Computed values

1. clean amorphous InGaZnO₄, surface Zn atom (bonded to 3 O, and to N of the adsorbate; 1.6 Å below the adsorbate-free surface's top heavy atom) beside intact adsorbed In(NMe2)3, surface coverage 0.86 nm⁻²: HSE06 ΔSCF on r2SCAN+rVV10 geometries (remark: its lab check passed, but had no case like this; one small patch, and a learned potential made the glass; its calibration, in a metal, may not carry over) core-level Zn 2p3/2 binding energy (from the vacuum level of the adsorbate-free surface, calibrated to one measured line) 1027.55 eV
2. fluorinated wurtzite ZnO(0001), with 5.6 bridging F per nm², surface Zn atom (bonded to 3 O and F; 1.3 Å below the surface's top heavy atom; one of 6 alike): PBEsol ΔSCF on r2SCAN+rVV10 geometries (remark: its lab check passed, but had no case like this; the slab has an unscreened polarization field; its calibration, in a metal, may not carry over) core-level Zn 2p3/2 binding energy (from the vacuum level, calibrated to one measured line) 1026.96 eV